Simulation summary

compound & space group & theory & result \\
\hline
AgAuP$_4$ & Cmmm, orthorhombic & DFT (r2SCAN) & Im ε$_{inter}$ at ħω = 0.5 eV 2.0; Im ε$_{inter}$ at ħω = 0.75 eV 12; Im ε$_{inter}$ at ħω = 1 eV 29; Im ε$_{inter}$ at ħω = 1.25 eV 25; Im ε$_{inter}$ at ħω = 1.5 eV 13; Im ε$_{inter}$ at ħω = 2 eV 10 \\
Ba$_3$CaPt & Pm-3m, cubic & DFT (r2SCAN) & D(E$_F$) 0.64 per eV per atom \\
cuprous aluminum tetrabromide & P-42c, tetragonal & GW (G₀W₀@r²SCAN) & QP renormalization factor Z$_{VBM}$ 0.72; quasiparticle weight at the conduction band minimum 0.83 \\
BaSrMg2 & Cm & DFT (r2SCAN) & hyperbolic spectral bandwidth Δ(ħω) 0.00 eV; average interband ε₂ between 800 and 2500 nm 33 \\